Computed values

According to r2SCAN meta-GGA, GdAl$_{22}$O$_{34}$ (P$\bar{1}$) has an electron density of states mass of 19 m_e, an effective density of conduction states at 300 K of 2e+21 per cm³, a distance to the next conduction band of its spin of 0.05 eV, a hole mass of 42 m_e, a hole density of states mass of 11 m_e and an effective density of valence states at 300 K of 9e+20 per cm³.
According to r2SCAN+rVV10, Ca$_4$BiSbO (I4mm) has an electron density of states mass of 0.33 m_e, an effective density of conduction states at 300 K of 4.7e+18 per cm³, a distance to the next conduction band of 0.40 eV, a hole mass of 0.36 m_e, a hole density of states mass of 0.71 m_e and an effective density of valence states at 300 K of 1.5e+19 per cm³.
According to r2SCAN meta-GGA, SrAgRhF$_6$ (P312) has an electron density of states mass of 12 m_e, an effective density of conduction states at 300 K of 1e+21 per cm³, a distance to the next conduction band of 0.06 eV, a hole mass of 28 m_e, a hole density of states mass of 35 m_e and an effective density of valence states at 300 K of 5.3e+21 per cm³.
According to r2SCAN+rVV10, BaZnSe$_2$ (P4$_2$/m) has an electron density of states mass of 0.33 m_e, an effective density of conduction states at 300 K of 4.7e+18 per cm³, a distance to the next conduction band of 0.84 eV, a hole mass of 0.80 m_e, a hole density of states mass of 0.79 m_e and an effective density of valence states at 300 K of 1.7e+19 per cm³.